Calculated properties

At the LDA level, hexagonal K2NaSb (P6_3mc, #186) (remark: doubtful: the cell and its end members may not have kept one structure) shows an energy of mixing from Na3Sb and K3Sb in the P63/mmc structure of 32.52 meV/atom.